First-principles data

DFT-r2SCAN gives PtIrW2 [#65] an electron-phonon mass enhancement parameter λ of 0.603 and an electronic MFP λ_e (T = 300 K) of 7.360 nm. DFT-r2SCAN gives Al2CuIr [#225] an electron-phonon mass enhancement parameter λ of 0.593 and an electronic MFP λ_e (T = 300 K) of 9.787 nm.